Crystal & System & Functional & Remark & E − E_v of Ge for the vertical 0 → -1 transition [eV] & Franck-Condon shift in the final state of the 0 → -1 charge transition [eV] & Total mass-weighted displacement, 0/-1 [amu^½ Å] \\
\hline
interstitial hydrogen near the GeO2/Ge(001) heterointerface & 6.3 Å into Ge from interface 1, 2 Ge bonds at q = +1, 1 Ge bonds at q = -1 & HSE06 hybrid DFT & one site in one model; a metastable level; its depth differs with its charge; this method missed its lab check; includes rebonding & 0.33 & 0.19 & 8.3 \\